{"compound": "PbAl2HfO6", "space_group": "#44", "system": "(010) biaxial strain, ε = -2%", "method": "HSE06@PBE", "theoretical lowest direct bandgap [eV]": 4.771}
{"compound": "ordered W0.5Mo0.5Te2", "space_group": "#187", "method": "HSE06@PBE", "theoretical band gap [eV]": 1.11}